DFT results

Cd4SSe2Te (space group Pm) (-1% biaxial strain in the (001) plane) was studied in DFT (PBEsol), where its calculated band gap equals 0.2 eV. Within DFT-LDA, zirconium tin carbide MAX phase (space group No. 194) is found to have a volume of 17 Å³/atom. Within optB86b-vdW, LiZnAuSn (space group F-43m) is found to have a volume of 18 Å³/atom. A 2D sheet of Pt3 S2 Se6 Sn1 was studied in DFT (PBEsol), where its ionization energy equals 5.5 eV. Hf4 Se10 Zr1 (space group No. 164) (+2.4% biaxial strain in the (0001) plane, other dimensions held) was studied in MACE-MPA-0+D3(BJ) (machine-learned potential), where its energy relative to the unstrained cell equals 10.34 meV/atom and its mean in-plane stress, positive in tension equals 2.743 GPa. N7 Nb2 Ta2 V3 (space group No. 12) (-1.2% biaxial strain in the (001) plane) was studied in DFT (PBEsol), where its density of states within about 0.4 eV of the Fermi level equals 0.538 states/eV per atom, its energy relative to the unstrained cell equals 3.647 meV/atom and its mean in-plane stress, positive in tension equals -5.085 GPa. Mg3SnGe2Si2N8 (space group P1) was studied in HSE06@PBE, where its calculated smallest direct gap equals 2.818 eV. Within DFT-LDA, B2 Ga2 N3 P1 (space group No. 25) (at 8 GPa) is found to have a density of states within about 0.2 eV of the Fermi level of 0.190 states/eV per atom.